Simulation summary

When aluminum arsenate [C2221] (under biaxial strain of -3% in the (001) plane) is calculated with HSE06, the conduction-band effective mass is 0.52 m0. We ran PBEsol+D3(BJ) on La2STeH2 [P-3m1] and found that its conduction-band effective mass is 0.35 m0. We ran MACE-MPA-0+D3(BJ) (machine-learned potential) on IrKS2 [P-3m1] and found that its atomic volume is 20.1 Å3/atom. When cobalt digermanide [I4/mmm] is calculated with PBEsol, the calculated band-gap energy is 0.00 eV. Experiment gives CoGe2 (phase not stated) a band gap of 0 eV (metallic, no gap). We ran HSE06 on NiPtCo2Ru4 [Amm2] (remark: doubtful: the cell isn't fully relaxed) and found that its magnetic moment per atom is 1.27 Bohr magnetons per atom. When Kr [Fm-3m] is calculated with MACE-MPA-0+D3(BJ) (machine-learned potential), the B0 is 2 GPa. Measurements on Kr (fcc, Fm-3m) find a bulk modulus of 3.5 GPa (0 K, adiabatic). When IAtCl2 [P-1] is calculated with HSE06+D3, the unit-cell parameter a is 5.543 Å, the unit cell dimension b is 6.028 Å, the cell length c is 9.716 Å, the ρ_calc is 4.338 g/cm3, the mean distance to the closest neighbouring atom is 2.564 Å and the minimum first-shell coordination distance d_min of I is 2.431 Å. We ran PET-OMAD-S (machine-learned potential) on Ta2TiZrN4 [Pmm2] (under biaxial strain of +2% in the (001) plane) and found that its atomic volume is 10.8 Å3/atom. We ran WC on Co2PtNi3 [P3m1] (-3.6% biaxial strain in the (0001) plane) and found that its magnetic moment per atom is 0.90 Bohr magnetons per atom. When Hf3Zr3PtSb2 [P-62m] (+0.5% biaxial strain in the (11-20) plane) is calculated with r²SCAN, the D(E) averaged from about 0.2 eV below to about 0.2 eV above EF is 0.573 states/eV per atom, the strain energy per atom is 0.767 meV per atom and the average in-plane stress (tensile positive) is 1.113 GPa. We ran LDA on Zr2Sn3Se10 [C2/m] and found that its D(E) averaged from about 0.4 eV below to about 0.4 eV above EF is 0.169 states/eV per atom. We ran PBEsol on Ga2Ba3O6 [I4/mmm] (at a pressure of 5 GPa) and found that its calculated band-gap energy is 1.10 eV. When Pd2V [Immm] (+2% (010) biaxial strain, out-of-plane dimension fixed) is calculated with r²SCAN, the mean distance to the closest neighbouring atom is 2.705 Å, the minimum first-shell coordination distance d_min of Pd is 2.705 Å and the maximum first-shell bond length around palladium is 2.854 Å. We ran rev-vdW-DF2 on TeBr [P-1] (remark: doubtful: it relaxed to a cell whose proportions differ from the given one's by over 8%) and found that its harmonic mean of the directional hole effective masses is 1.569 m0. When Cd2Pb4O4BrCl3 [P1] (+1.5% (010) biaxial strain, out-of-plane dimension fixed) is calculated with r2SCAN+rVV10, the harmonic mean of the directional hole effective masses is 1.475 m0, the strain energy per atom is 3.308 meV per atom and the average in-plane stress (tensile positive) is 1.568 GPa. We ran PBEsol on AlZn2Hf5 [I4/mmm] and found that its B0 is 117 GPa.